{"formula": "rock-salt CaS", "xc": "PBEsol", "Voigt–Reuss–Hill shear modulus [GPa]": 42.16, "aggregate Young's modulus Y (VRH) [GPa]": 102.9, "C11 [GPa]": 138.8, "C12 [GPa]": 22.69, "C44 [GPa]": 33.95, "ν (Hill average)": 0.221}
{"formula": "Ge4SiSn(11-20) slab", "sg": "P3m1", "case": "slab thickness 4.1 Å, H-passivated", "xc": "r²SCAN", "remark": "doubtful: it includes the strain energy of another functional's geometry", "surface energy γ relative to the bulk crystal and gas-phase H2 [J m⁻²]": 0.278}